Simulation summary

Compound & Space group & Functional & Enthalpy of formation [eV atom⁻¹] & experimental value \\
\hline
TeO3 (tellurium trioxide) & R-3c, #167 & r2SCANh & -0.92 & formation enthalpy = -348 kJ/mol (298 K) \\
VNiSi & P4/nmm, #129 & r²SCAN & -0.57 & - \\
In13Ga3Sb22 & P3m1, #156 & r2SCAN+rVV10 & -0.13 & - \\
Na2TiN2 & Ibam, #72 & r²SCAN & -0.89 & - \\
HfV2O7 & P21/c & r²SCAN & -2.92 & - \\
Cu3In(BO3)2 & R-3, #148 & r²SCAN & -1.53 & - \\
ErGaS3 & Ama2, #40 & optB86b-vdW & -1.40 & - \\
Ni3Al2Ge & P-3m1 & r²SCAN & -0.47 & - \\